crystal  symmetry  system  functional  result  lab value
trigonal KBaAu2Sb2  P-3m1, #164  -  DFT-r2SCAN  r2SCAN electron-phonon resistivity at 300 K in the lowest-resistivity direction 14.70 micro-ohm cm; resistivity anisotropy ρ_max/ρ_min (r2SCAN) 1196.97; electrical resistivity due to phonon scattering at 77 K, calculated with Ziman's formula and the r2SCAN functional 4.49 micro-ohm cm; temperature coefficient of the phonon-limited resistivity at 300 K in r2SCAN 0.35 % per K; Drude relaxation time at 300 K (r2SCAN) 19.0 fs; r2SCAN plasma frequency 3.42 eV  -
monoclinic Y2TcRu2Al  C2/m, #12  wavelength: 450, thickness: 10  PBEsol, from the optical spectrum  free-carrier plasma energy 4.31 eV  -
orthorhombic BeRh2O4  Pnma, #62  -  DFT-r2SCAN  magnetic moment 0.0 μ_B/atom  -
rhombohedral PbZnTe2  R3m, #160  -  DFT-HSE06  calculated smallest direct gap 1.51 eV  -
orthorhombic YSI  Pmmn, #59  -  r2SCAN+D4  theoretical density 3.95 g/cc; signed distance to the hull of all other phases (positive above) -18 meV/atom  YSI (hexagonal): density 4.03 g/cm³ (X-ray density)
trigonal CsCoTi2O6  P-31m, #162  -  DFT-r2SCAN  theoretical density 4.06 g/cc; signed distance to the hull of all other phases (positive above) 37 meV/atom; cohesive energy Ec 5.80 eV per atom  -
monoclinic Ga13Sb10H3Te3  Cm, #8  -  r2SCAN+D4  theoretical density 5.27 g/cc; signed distance to the hull of all other phases (positive above) 43 meV/atom  -
delta-aluminum oxyhydroxide  Pmn21, #31  -  r2SCAN+D4, at 0 K, by one route  spontaneous electric polarisation (Ps) 22.1 μC/cm2  -
CsNbN2  Fd-3m  -  DFT-HSE06  calculated band gap Eg 2.6 eV  -
Y2FeN3  Immm  -  DFT-r2SCAN  theoretical density 6.04 g/cc; signed distance to the hull of all other phases (positive above) -37 meV/atom; cohesive energy Ec 5.94 eV per atom  -
rhombohedral TlCuTa2Se4  R3m, #160  -  DFT-r2SCAN  magnetic moment 0.0 μ_B/atom  -
monoclinic RbHClF  Cm, #8  -  DFT-r2SCAN  volume 25 Å3/atom  -
trigonal K2Hf(AsO4)2  P-3, #147  -  DFT-HSE06  calculated band gap Eg 6.1 eV  -
α-potassium tetrabromozincate  -  -  the static χ⁽²⁾, static, by perturbation theory  static SHG coefficient d for parallel polarizations in the optimal direction 0.00 pm/V; static Kurtz–Perry coefficient dKP 0.00 pm/V  -
Pb2SnF6  P21/c  -  DFT-HSE06  calculated smallest direct gap 4.56 eV; calculated SOC-corrected band gap 4.34 eV  -
monoclinic CaSnSiS4  P21, #4  -  r2SCAN+rVV10 with independent particles and HSE06's gap, at 589 nm  birefringence at 589 nm (if below the direct band gap) 0.052; refractive index at 589 nm (for photon energies below the direct gap) 2.79  -